Relaxed structures from a DFT study of an As vacancy near the interface of pseudomorphic In0.5Al0.5As on In0.5Ga0.5As(001)

They can include metastable forms and reference structures, such as a clean host or a free molecule. Learned potentials proposed many of the starting structures, and made any amorphous part.

A periodic cell (Al48As191Ga48In96, net moment 1 μB), relaxed in HSE06:
383
Lattice="11.8138 11.8138 0 -11.8138 11.8138 0 0 0 35.1779" pbc="T T T"
As -4.311 4.424 0.691
As 1.595 4.423 0.698
As -1.595 7.376 0.695
As 4.313 7.377 0.695
As -10.216 10.329 0.697
As -4.312 10.33 0.696
As 1.596 10.332 0.692
As 7.504 10.332 0.693
As -7.5 13.279 0.702
As -1.593 13.283 0.693
As 4.314 13.284 0.69
As 10.219 13.283 0.693
As -4.308 16.237 0.697
As 1.598 16.239 0.691
As -1.591 19.19 0.695
As 4.314 19.188 0.691
In -0.004 5.896 2.164
Ga -2.955 8.85 2.169
Ga 2.953 8.852 2.167
In -5.908 11.797 2.171
In 0 11.805 2.161
In 5.906 11.804 2.158
Ga -8.863 14.755 2.172
Ga -2.95 14.757 2.169
Ga 2.955 14.758 2.164
Ga 8.858 14.757 2.166
In -5.907 17.711 2.162
In 0.003 17.71 2.162
In 5.905 17.709 2.159
Ga -2.953 20.665 2.167
Ga 2.955 20.658 2.167
In -0.002 23.617 2.16
As -1.594 4.417 3.634
As 4.318 4.42 3.633
As -4.319 7.367 3.633
As 1.59 7.371 3.632
As -7.495 10.311 3.64
As -1.587 10.325 3.631
As 4.319 10.327 3.631
As 10.225 10.326 3.633
As -10.227 13.273 3.636
As -4.311 13.274 3.634
As 1.594 13.277 3.63
As 7.496 13.276 3.631
As -1.581 16.23 3.635
As 4.32 16.23 3.632
As -4.314 19.183 3.632
As 1.596 19.179 3.636
In -0.01 2.934 5.104
Ga -2.961 5.889 5.104
Ga 2.951 5.893 5.101
In -5.909 8.828 5.115
In 0 8.846 5.102
In 5.907 8.845 5.099
Ga -8.865 11.787 5.099
Ga -2.947 11.797 5.104
Ga 2.955 11.799 5.101
Ga 8.856 11.798 5.102
In 5.904 14.747 5.101
In -5.905 14.752 5.097
In 0.009 14.751 5.105
Ga -2.949 17.705 5.099
Ga 2.958 17.699 5.107
In 0.002 20.658 5.097
As -4.323 4.407 6.574
As 1.585 4.412 6.563
As -1.594 7.366 6.564
As 4.317 7.368 6.567
As -10.23 10.315 6.576
As -4.316 10.318 6.566
As 1.594 10.319 6.568
As 7.497 10.318 6.57
As -7.495 13.263 6.554
As -1.575 13.267 6.574
As 4.32 13.268 6.572
As 10.214 13.271 6.577
As -4.31 16.224 6.564
As 1.605 16.217 6.58
As -1.583 19.18 6.566
As 4.325 19.154 6.592
In -0.008 5.887 8.032
Ga -2.956 8.84 8.036
Ga 2.956 8.844 8.04
In -5.905 11.796 8.032
In 5.899 11.783 8.044
Ga -8.865 14.732 8.014
Ga -2.944 14.747 8.031
Ga 8.845 14.743 8.05
In -5.904 17.7 8.028
In 0.009 17.702 8.032
Ga 2.956 20.649 8.037
Ga -2.949 20.653 8.035
In -0.017 23.6 8.047
In 0.015 11.791 8.052
Ga 2.965 14.737 8.057
In 5.898 17.657 8.078
As -1.598 4.409 9.503
As 4.318 4.387 9.469
As -4.324 7.361 9.503
As 1.585 7.361 9.495
As -7.5 10.324 9.499
As -1.587 10.312 9.506
As 4.317 10.31 9.519
As 10.204 10.315 9.524
As -10.233 13.272 9.496
As -4.311 13.273 9.497
As 1.617 13.255 9.53
As 7.481 13.257 9.522
As -1.575 16.219 9.498
As -4.307 19.171 9.494
As 1.603 19.167 9.507
As 4.339 16.152 9.576
Ga 2.95 5.856 10.928
In -0.013 2.927 10.97
Ga -2.97 5.877 10.967
In -5.911 8.846 10.963
In 0.005 8.834 10.979
In 5.92 8.826 10.971
Ga -8.864 11.804 10.965
Ga -2.948 11.798 10.964
Ga 2.967 11.777 11.022
Ga 8.823 11.785 11.006
In 0.015 14.744 10.967
In -5.904 14.752 10.958
Ga -2.938 17.7 10.959
Ga 2.966 17.684 10.977
In 0.011 20.656 10.962
In 5.889 14.625 11.094
As -4.331 4.397 12.445
As 1.579 4.414 12.423
As 4.318 7.315 12.377
As -1.607 7.362 12.43
As -10.227 10.331 12.434
As -4.325 10.331 12.428
As -7.501 13.287 12.428
As -1.579 13.275 12.437
As 10.21 13.269 12.44
As -4.307 16.225 12.421
As 1.615 16.198 12.45
As -1.566 19.17 12.423
As 4.315 19.185 12.435
As 1.614 10.286 12.462
As 7.45 10.315 12.486
As 4.371 13.073 12.638
Ga 2.953 2.958 13.895
In -0.017 5.885 13.892
Ga -2.97 8.845 13.887
Ga 3.071 8.828 13.915
In -5.912 11.813 13.893
In -0.009 11.756 13.882
Ga 3.01 14.731 13.906
Ga 8.834 14.729 13.91
Ga -2.951 14.758 13.891
In -5.89 17.718 13.877
In 0.024 17.703 13.895
In 5.908 17.711 13.899
Ga -2.95 20.642 13.872
Ga 2.954 20.671 13.895
In -0.007 23.615 13.909
In 5.804 11.409 14.288
As 1.584 7.383 15.33
As -1.609 4.409 15.364
As 4.31 4.452 15.35
As -4.324 7.381 15.369
As 7.442 7.445 15.351
As -7.501 10.339 15.363
As -1.623 10.336 15.361
As 10.201 10.338 15.362
As 7.462 13.229 15.353
As -10.225 13.294 15.359
As -4.329 13.301 15.36
As 1.54 13.315 15.351
As 4.316 16.245 15.378
As -1.624 16.281 15.351
As 1.587 19.203 15.366
In 5.771 9.258 16.397
In 0.019 2.976 16.829
Ga -2.947 5.91 16.826
Ga 2.961 5.965 16.809
In -0.016 8.85 16.779
In -5.912 8.866 16.83
Ga -8.863 11.824 16.825
Ga -2.976 11.826 16.825
In -5.921 14.791 16.818
In -0.053 14.824 16.846
In 5.95 14.785 16.799
Ga 2.949 17.735 16.831
Ga -3.001 17.778 16.816
In -0.01 20.695 16.82
Ga 8.862 11.843 16.854
Ga 2.669 12.171 17.158
As 4.36 7.602 18.084
As 7.455 10.327 18.222
As -4.306 4.442 18.306
As 1.619 4.467 18.282
As -1.588 7.399 18.294
As -10.221 10.346 18.294
As -4.322 10.347 18.299
As 1.559 10.343 18.295
As -7.504 13.309 18.29
As -1.626 13.317 18.296
As 10.243 13.318 18.303
As -4.336 16.283 18.281
As 1.58 16.266 18.305
As -1.611 19.225 18.286
As 4.309 19.209 18.302
As 4.363 13.385 18.381
In 5.882 6.058 19.63
Al 2.963 2.99 19.745
Al 3.003 8.892 19.718
Al 8.828 8.895 19.722
In 0.012 0.021 19.762
Al -2.936 2.97 19.759
In -5.903 5.924 19.76
In 0.014 5.922 19.751
Al -8.866 8.876 19.758
Al -2.955 8.873 19.75
In -5.915 11.833 19.758
In 5.95 11.791 19.768
In -0.039 11.858 19.782
Al -2.982 14.808 19.755
Al 2.935 14.837 19.811
In -0.022 17.755 19.759
As 4.328 4.524 21.145
As -1.588 4.453 21.222
As -4.304 7.402 21.224
As 1.624 7.423 21.182
As -1.608 10.348 21.229
As -7.51 10.353 21.222
As 4.307 10.365 21.224
As 10.198 10.361 21.2
As -10.2 13.322 21.216
As -4.318 13.318 21.217
As 1.588 13.317 21.233
As 7.512 13.315 21.222
As -1.613 16.267 21.219
As -4.32 19.232 21.198
As 1.588 19.22 21.224
As 4.312 16.288 21.254
In -5.919 14.835 22.642
In 0.008 2.972 22.685
Al -2.946 5.926 22.685
Al 2.964 5.94 22.658
In -5.908 8.879 22.685
In 0.02 8.878 22.673
In 5.908 8.881 22.686
Al -8.859 11.84 22.682
Al -2.963 11.841 22.686
Al 2.951 11.836 22.692
Al 8.864 11.834 22.684
In -0.018 14.797 22.694
In 5.91 14.782 22.693
Al -2.972 17.749 22.672
Al 2.941 17.756 22.703
In -0.018 20.704 22.676
As 1.613 4.46 24.133
As -1.587 7.405 24.141
As 4.306 7.404 24.146
As -10.219 10.359 24.142
As -4.309 10.357 24.148
As 7.507 10.359 24.149
As -7.5 13.335 24.123
As 10.219 13.309 24.148
As -4.314 16.269 24.142
As -1.611 19.219 24.141
As -4.302 4.449 24.151
As 1.601 10.356 24.152
As -1.606 13.308 24.154
As 4.306 13.309 24.155
As 1.592 16.264 24.156
As 4.307 19.222 24.159
In 0 0.017 25.616
Al -2.95 2.969 25.615
Al 2.956 2.978 25.604
In -5.907 5.922 25.615
In 0.008 5.923 25.608
In 5.903 5.926 25.615
Al -8.867 8.885 25.614
Al -2.949 8.878 25.608
Al 2.955 8.875 25.617
Al 8.856 8.878 25.615
In -5.911 11.848 25.599
In -0.004 11.83 25.616
In 5.907 11.828 25.619
Al -2.963 14.788 25.612
Al 2.949 14.784 25.618
In -0.013 17.744 25.614
As -1.593 4.445 27.075
As 4.307 4.445 27.079
As -4.302 7.399 27.074
As 1.602 7.397 27.081
As -1.6 10.35 27.08
As 4.308 10.349 27.082
As -7.505 10.363 27.069
As 10.215 10.351 27.079
As -10.209 13.31 27.072
As -4.309 13.306 27.078
As 1.598 13.303 27.081
As 7.509 13.305 27.08
As -1.605 16.259 27.078
As 4.307 16.257 27.08
As -4.308 19.212 27.08
As 1.596 19.214 27.076
In 0.003 2.965 28.543
Al -2.951 5.918 28.541
Al 2.954 5.917 28.548
In -5.908 8.877 28.534
In -0.001 8.87 28.546
In 5.905 8.87 28.549
Al -8.86 11.83 28.542
Al -2.957 11.825 28.543
Al 2.951 11.823 28.547
Al 8.861 11.824 28.546
In -5.91 14.779 28.546
In -0.005 14.779 28.544
In 5.906 14.778 28.545
Al -2.958 17.732 28.547
Al 2.95 17.734 28.542
In -0.003 20.686 28.547
As -4.304 4.439 30.007
As 1.602 4.437 30.012
As -1.598 7.391 30.01
As 4.308 7.389 30.014
As -10.211 10.347 30.007
As -4.307 10.345 30.008
As 1.6 10.343 30.012
As 7.509 10.344 30.011
As -7.506 13.299 30.012
As -1.601 13.298 30.01
As 4.308 13.297 30.009
As 10.218 13.299 30.008
As -4.308 16.251 30.012
As 1.599 16.252 30.007
As -1.6 19.205 30.011
As 4.309 19.21 30.002
In 0.001 0.005 31.476
Al -2.953 2.958 31.474
Al 2.953 2.957 31.48
In -5.908 5.914 31.469
In -0.001 5.911 31.476
In 5.905 5.909 31.481
Al -8.86 8.866 31.473
Al -2.955 8.865 31.475
Al 2.952 8.863 31.479
Al 8.86 8.864 31.478
In -5.908 11.818 31.476
In -0.003 11.818 31.476
In 5.906 11.818 31.476
Al -2.956 14.771 31.478
Al 2.952 14.772 31.473
In -0.002 17.725 31.475
As -1.598 4.431 32.941
As 4.309 4.429 32.947
As -4.306 7.383 32.939
As 1.6 7.382 32.944
As -7.505 10.338 32.942
As -1.6 10.338 32.942
As 4.309 10.338 32.942
As 10.217 10.338 32.941
As -10.212 13.289 32.945
As -4.307 13.289 32.943
As 1.601 13.291 32.939
As 7.509 13.291 32.939
As -1.598 16.245 32.942
As 4.309 16.247 32.935
As -4.305 19.196 32.944
As 1.602 19.198 32.938
In -0.001 2.951 34.407
Al -2.955 5.904 34.408
Al 2.952 5.903 34.413
In -5.908 8.857 34.406
In -0.002 8.857 34.407
In 5.906 8.857 34.407
Al -8.86 11.809 34.413
Al -2.955 11.81 34.411
Al 2.952 11.811 34.407
Al 8.86 11.811 34.407
In -5.908 14.761 34.413
In 0 14.764 34.406
In 5.906 14.766 34.402
Al -2.953 17.717 34.411
Al 2.953 17.718 34.404
In 0.001 20.671 34.406

A periodic cell (Al48As191Ga48In96, charge -1), relaxed in HSE06:
383
Lattice="11.8138 11.8138 0 -11.8138 11.8138 0 0 0 35.1779" pbc="T T T"
As -4.31 4.425 0.693
As 1.597 4.424 0.699
As -1.592 7.376 0.695
As 4.315 7.376 0.696
As -10.213 10.328 0.701
As -4.308 10.331 0.696
As 1.599 10.332 0.694
As 7.506 10.332 0.695
As -7.497 13.279 0.703
As -1.59 13.282 0.694
As 4.316 13.284 0.692
As 10.221 13.283 0.695
As -4.306 16.237 0.699
As 1.6 16.238 0.692
As -1.589 19.189 0.697
As 4.316 19.186 0.691
In 0 5.898 2.168
Ga -2.95 8.851 2.171
Ga 2.956 8.852 2.171
In -5.902 11.799 2.174
In 0.004 11.805 2.165
In 5.908 11.805 2.163
Ga -8.859 14.756 2.174
Ga -2.946 14.755 2.173
Ga 2.957 14.758 2.168
Ga 8.859 14.758 2.17
In -5.904 17.712 2.166
In 0.005 17.708 2.166
In 5.908 17.71 2.164
Ga -2.951 20.664 2.171
Ga 2.96 20.656 2.173
In 0 23.617 2.165
As -1.59 4.419 3.636
As 4.323 4.418 3.636
As -4.314 7.369 3.633
As 1.594 7.371 3.635
As -7.484 10.309 3.641
As -1.58 10.324 3.634
As 4.322 10.326 3.635
As 10.226 10.326 3.636
As -10.223 13.274 3.637
As -4.304 13.273 3.64
As 1.598 13.276 3.634
As 7.498 13.277 3.635
As -1.577 16.227 3.639
As 4.323 16.229 3.635
As -4.311 19.183 3.636
As 1.598 19.176 3.64
In -0.005 2.937 5.108
Ga -2.956 5.893 5.108
Ga 2.957 5.892 5.108
In -5.894 8.834 5.126
In 0.009 8.849 5.11
In 5.911 8.845 5.108
Ga -8.858 11.784 5.097
Ga -2.937 11.797 5.114
Ga 2.958 11.799 5.109
Ga 8.857 11.798 5.109
In 0.014 14.749 5.115
In 5.906 14.747 5.11
In -5.898 14.753 5.103
Ga -2.945 17.703 5.105
Ga 2.961 17.697 5.115
In 0.003 20.655 5.103
As -7.485 13.252 6.55
As -4.319 4.413 6.574
As 1.59 4.412 6.568
As -1.585 7.367 6.568
As 4.323 7.367 6.573
As -10.226 10.317 6.572
As -4.292 10.314 6.583
As 1.601 10.321 6.578
As 7.498 10.32 6.577
As -1.563 13.261 6.585
As 4.323 13.267 6.581
As 10.217 13.274 6.576
As -4.304 16.224 6.571
As 1.61 16.212 6.59
As -1.582 19.178 6.572
As 4.326 19.164 6.589
In -0.001 5.892 8.042
In -5.893 11.791 8.038
Ga -8.857 14.72 8.007
Ga -2.936 14.743 8.039
In -5.897 17.702 8.042
In 0.013 17.7 8.039
Ga -2.95 20.651 8.046
Ga 2.957 20.654 8.04
In -0.016 23.599 8.047
Ga -2.92 8.844 8.064
Ga 2.965 8.844 8.055
In 0.028 11.79 8.076
In 5.901 11.782 8.062
Ga 2.969 14.728 8.077
Ga 8.848 14.747 8.053
In 5.903 17.673 8.073
As -1.593 4.412 9.503
As 4.328 4.363 9.456
As -4.317 7.37 9.502
As 1.595 7.359 9.503
As -7.496 10.325 9.501
As 4.324 10.306 9.537
As 10.202 10.322 9.522
As -10.229 13.268 9.49
As -4.292 13.258 9.502
As 7.484 13.27 9.522
As -1.568 16.215 9.504
As -4.311 19.179 9.511
As 1.597 19.179 9.508
As -1.529 10.293 9.555
As 1.635 13.236 9.564
As 4.338 16.178 9.565
Ga 2.964 5.831 10.912
In -0.01 2.919 10.969
Ga -2.957 5.896 10.966
In 5.916 8.827 11.013
In -5.904 8.852 10.97
Ga -8.865 11.803 10.968
Ga -2.918 11.789 10.976
Ga 8.811 11.783 11.012
In -5.897 14.733 10.956
In 0.023 14.739 10.976
Ga -2.936 17.697 10.964
Ga 2.962 17.699 10.978
In -0.003 20.66 10.969
In 0.105 8.853 11.067
Ga 2.986 11.752 11.083
In 5.896 14.664 11.079
As -4.316 4.42 12.441
As 1.58 4.404 12.414
As 4.318 7.258 12.36
As -1.589 7.373 12.428
As -10.234 10.335 12.435
As -4.314 10.331 12.434
As -7.503 13.284 12.432
As 10.205 13.275 12.437
As -4.285 16.191 12.411
As 1.603 16.225 12.45
As -1.593 19.188 12.431
As 4.317 19.193 12.437
As 7.417 10.369 12.508
As -1.541 13.249 12.456
As 1.77 10.208 12.609
As 4.387 13.138 12.62
Ga 2.952 2.961 13.904
In -5.899 5.907 13.901
In -0.038 5.854 13.884
Ga -2.953 8.848 13.894
Ga -8.865 8.863 13.897
Ga 8.816 8.852 13.876
In 0.059 11.722 13.884
In -5.908 11.813 13.895
In 11.79 11.802 13.913
Ga -2.93 14.742 13.895
Ga 3.008 14.76 13.895
Ga 8.853 14.76 13.913
In -5.868 17.687 13.857
In 0.003 17.722 13.896
Ga 3.24 8.641 14.152
In 5.828 11.585 14.344
As 7.358 7.498 15.341
As -1.608 4.413 15.378
As 4.3 4.459 15.354
As 1.523 7.295 15.359
As -4.317 7.388 15.372
As -7.503 10.342 15.364
As -1.604 10.34 15.361
As 10.179 10.345 15.359
As -10.233 13.29 15.358
As -4.328 13.301 15.363
As 1.547 13.344 15.35
As 7.527 13.303 15.383
As -1.652 16.308 15.355
As 4.318 16.261 15.379
As 1.579 19.213 15.367
In 5.294 9.188 15.968
In -0.007 2.946 16.838
Ga -2.943 5.917 16.835
In -0.009 8.841 16.782
In -5.91 8.87 16.829
Ga -8.872 11.823 16.828
Ga -2.968 11.826 16.82
In -5.931 14.796 16.812
In -0.063 14.846 16.836
In 5.952 14.804 16.809
Ga 2.945 17.745 16.829
Ga -3.057 17.826 16.802
In -0.033 20.701 16.812
Ga 2.924 5.934 16.857
Ga 8.801 11.789 16.891
Ga 2.723 12.187 17.128
As 4.335 7.594 18.074
As 7.314 10.201 18.071
As 1.592 4.42 18.306
As -4.302 4.455 18.32
As -1.588 7.405 18.307
As -10.235 10.345 18.293
As -4.317 10.348 18.299
As 1.585 10.354 18.265
As -7.508 13.306 18.291
As -1.624 13.326 18.289
As 10.213 13.291 18.307
As -4.351 16.293 18.275
As 1.575 16.278 18.303
As -1.641 19.243 18.281
As 4.306 19.217 18.303
As 4.382 13.395 18.398
In 5.862 6.073 19.62
Al 2.997 8.881 19.708
Al 8.762 8.951 19.661
In 5.989 11.728 19.701
Al -2.988 14.817 19.74
In -0.042 17.77 19.739
In -0.002 0.02 19.766
Al -2.942 2.96 19.763
Al 2.957 2.972 19.761
In -5.906 5.934 19.764
In 0.008 5.913 19.756
Al -8.875 8.881 19.755
Al -2.955 8.876 19.756
In -5.916 11.833 19.753
In -0.023 11.857 19.753
Al 2.937 14.843 19.803
As 4.321 4.523 21.145
As -1.599 4.449 21.228
As -4.307 7.408 21.232
As 1.613 7.422 21.185
As -7.514 10.355 21.221
As -1.601 10.36 21.219
As 4.304 10.371 21.202
As 10.174 10.356 21.185
As -10.207 13.308 21.229
As -4.32 13.324 21.211
As 1.588 13.32 21.224
As 7.495 13.293 21.202
As -1.62 16.275 21.211
As -4.323 19.244 21.177
As 1.576 19.222 21.218
As 4.307 16.295 21.254
In -5.925 14.837 22.636
In 0.002 2.97 22.685
Al -2.953 5.923 22.687
Al 2.957 5.939 22.655
In -5.914 8.884 22.685
In 0.013 8.878 22.668
In 5.896 8.883 22.663
Al -8.863 11.833 22.689
Al -2.962 11.848 22.675
Al 2.954 11.833 22.675
Al 8.856 11.834 22.672
In -0.022 14.8 22.678
In 5.905 14.768 22.672
Al -2.985 17.761 22.655
Al 2.932 17.761 22.697
In -0.037 20.708 22.659
As -4.312 4.439 24.144
As 1.608 4.458 24.134
As -1.594 7.407 24.142
As 4.302 7.407 24.14
As -10.23 10.351 24.139
As -4.308 10.363 24.144
As 1.599 10.357 24.145
As 7.499 10.355 24.14
As -7.502 13.335 24.124
As -1.608 13.314 24.149
As 4.3 13.308 24.149
As 10.21 13.306 24.146
As -4.316 16.273 24.135
As -1.619 19.219 24.136
As 1.586 16.264 24.151
As 4.3 19.224 24.157
In -0.005 0.016 25.609
Al -2.956 2.967 25.611
Al 2.953 2.977 25.602
In -5.912 5.918 25.605
In 0.004 5.924 25.604
In 5.898 5.929 25.605
Al -8.874 8.884 25.612
Al -2.953 8.88 25.605
Al 2.951 8.876 25.61
Al 8.849 8.879 25.607
In -5.912 11.85 25.595
In -0.005 11.831 25.606
In 5.903 11.827 25.608
Al -2.966 14.793 25.605
Al 2.945 14.784 25.61
In -0.019 17.745 25.604
As -1.597 4.445 27.072
As 4.306 4.447 27.077
As -4.308 7.397 27.07
As 1.6 7.397 27.079
As 10.209 10.35 27.076
As -7.508 10.364 27.066
As -1.601 10.352 27.077
As 4.305 10.35 27.079
As -10.213 13.307 27.07
As -4.31 13.309 27.076
As 1.595 13.303 27.078
As 7.504 13.302 27.078
As -1.608 16.261 27.076
As 4.303 16.257 27.077
As -4.312 19.211 27.078
As 1.591 19.211 27.075
In 0 2.965 28.539
Al -2.954 5.918 28.537
Al 2.951 5.917 28.544
In -5.911 8.877 28.529
In -0.003 8.871 28.541
In 5.903 8.871 28.544
Al -8.863 11.83 28.539
Al -2.958 11.827 28.54
Al 2.95 11.823 28.543
Al 8.857 11.823 28.543
In -5.912 14.781 28.542
In -0.007 14.78 28.538
In 5.903 14.777 28.54
Al -2.96 17.733 28.544
Al 2.947 17.733 28.539
In -0.006 20.686 28.543
As -4.306 4.438 30.005
As 1.6 4.436 30.011
As -1.6 7.391 30.007
As 4.307 7.39 30.012
As -10.213 10.346 30.006
As -4.309 10.344 30.005
As 1.599 10.343 30.01
As 7.507 10.343 30.011
As -7.507 13.3 30.01
As -1.601 13.299 30.008
As 4.307 13.297 30.008
As 10.216 13.298 30.007
As -4.309 16.251 30.012
As 1.597 16.251 30.007
As -1.602 19.205 30.01
As 4.307 19.209 30.001
In 0 0.005 31.475
Al -2.954 2.958 31.473
Al 2.952 2.957 31.479
In -5.908 5.914 31.468
In -0.002 5.911 31.474
In 5.905 5.91 31.479
Al -8.861 8.866 31.472
Al -2.956 8.865 31.473
Al 2.952 8.864 31.477
Al 8.859 8.864 31.478
In -5.909 11.818 31.474
In -0.003 11.818 31.474
In 5.905 11.818 31.474
Al -2.956 14.772 31.477
Al 2.951 14.771 31.472
In -0.002 17.725 31.474
As -1.598 4.431 32.941
As 4.309 4.429 32.947
As -4.306 7.383 32.939
As 1.601 7.382 32.943
As -7.505 10.338 32.941
As -1.599 10.338 32.94
As 4.309 10.338 32.941
As 10.218 10.338 32.943
As -10.211 13.289 32.946
As -4.306 13.289 32.943
As 1.601 13.29 32.94
As 7.509 13.29 32.94
As -1.598 16.245 32.942
As 4.31 16.246 32.935
As -4.305 19.196 32.945
As 1.602 19.198 32.939
In 0 2.951 34.41
Al -2.954 5.904 34.408
Al 2.953 5.903 34.413
In -5.906 8.858 34.407
In -0.001 8.858 34.408
In 5.907 8.858 34.409
Al -8.858 11.809 34.415
Al -2.953 11.81 34.41
Al 2.954 11.811 34.408
Al 8.861 11.811 34.409
In -5.906 14.762 34.414
In 0.001 14.764 34.407
In 5.907 14.766 34.404
Al -2.952 17.717 34.413
Al 2.954 17.717 34.405
In 0.003 20.671 34.41
